DFT results

bare (110)-oriented In₀.₅Ga₀.₅As surface, recoil ejection of As from the surface, one trajectory following a 7.593 eV push of As directly away from the surface along its normal, 2 As-Ga and 1 As-In bonds holding it, 0.18 Å beneath the uppermost atom, 1.46 nm² cell at 0 K | r2SCAN molecular dynamics | kinetic energy of the As along the normal (at 13.38 fs) 6.76 eV | kinetic energy of the As along the normal (at 24.6 fs) 5.43 eV | kinetic energy of the As along the normal (at 40.1 fs) 3.72 eV | kinetic energy of the As along the normal (at 58.76 fs) 2.36 eV | kinetic energy of the As along the normal (at 80.89 fs) 1.60 eV | kinetic energy of the As along the normal (at 106.05 fs) 1.14 eV
ligand-exchange intermediate for IrH₃F₃(g) + SiH₄(g) → IrH₄F₂(g) + SiH₃F(g), quartet, whose only reacting bonds are the old Ir-F and the new Si-F | PW6B95-D3(BJ)//ωB97X-D3(BJ) (remark: not checked against measurements; a species has a lower, rearranged form; strong spin-orbit coupling is left out; a species is a high-lying quartet, not what would really form) | enthalpy at 298 K relative to the separated reactants -65.2 kJ/mol